DFT results

ordered Zn0.375Cd0.625Se0.125Te0.875 (Pmm2, no. 25) / HSE06 (remark: doubtful: it includes the strain energy of another functional's geometry) / alloy formation enthalpy from the Pmm2 parent compounds Zn8SeTe7 and Cd8SeTe7 9.507 meV per atom
ordered Zn0.75Cd0.25Se0.125Te0.875 (Pmm2, no. 25) / LDA (remark: doubtful: it includes the strain energy of another functional's geometry) / alloy formation enthalpy from the Pmm2 parent compounds Zn8SeTe7 and Cd8SeTe7 17.49 meV per atom